Simulation summary

1. LiK2Rb2F5 in C2/m, #12: DSH computed minimum direct band gap 11.87 eV
2. Cd2Zn5STe6 in R3m: rev-vdW-DF2 computed minimum direct band gap 0.192 eV